Formula  Case  Theory  Remark  Result
layered hexagonal phase of Al0.67Sc0.33N with germanium on 18.8% of the cation sites and a compensating cation-vacancy concentration of 6.25% of those sites, constrained to stay flat  zero stress, one Al20Sc16Ge9N48 special quasirandom structure (SQS)  r2SCAN+rVV10  -  mean atomic charge of Al from Bader analysis 2.51 e; mean atomic charge of Sc from Bader analysis 1.89 e; mean atomic charge of Ge from Bader analysis 2.09 e; mean atomic charge of N from Bader analysis -2.07 e
SiO2(101) (α-cristobalite, 4.9 Si–CH3 nm⁻²)  C atom (bonded to 3 H and Al; one of 2 alike) of intact adsorbed AlMe2Cl, at a coverage of 0.61/nm²  PBEsol ΔSCF on r2SCAN+rVV10 geometries  not checked against measurements  C 1s BE shift from the vapor-phase Me2AlCl value for C with bonds to 3 H and Al -1.93 eV